Calculated properties

1. Ga3O3(AsO4) (R3m): r²SCAN max. thickness-shear k² 3.2 %, max. e31,f (clamped film) 0.61 C/m², maximum thin-film energy harvesting figure of merit 4.0 GPa
2. Sr4N2S (Cmcm): r²SCAN average Sr vibrational frequency ω_av 125 cm-1, average N vibrational frequency ω_av 299 cm-1, average S vibrational frequency ω_av 188 cm-1